DFT results

Compound  System  Theory  Remark  Core-level Pt 4f7/2 binding energy (from the Fermi level, calibrated to one measured line) [eV]  Core-level Pt 4f7/2 binding-energy shift (relative to the substrate's own line) [eV]
clean Pt(111) surface  surface Pt atom (bonded to 9 Pt, and to C of the adsorbate; 0.3 Å above the adsorbate-free surface's top heavy atom) beside the adsorbed product of the step SiMe3* → SiMe2* + Me* (earlier: SiMe3(NMe2) dissociates at its bond to NMe2), adsorbate coverage of 0.94 per nm²  RPBE ΔSCF on r²SCAN+rVV10 geometries  its lab check passed, but had no case like this; the program warned about the relaxation's electronic state; the product may have lower forms  71.47  0.41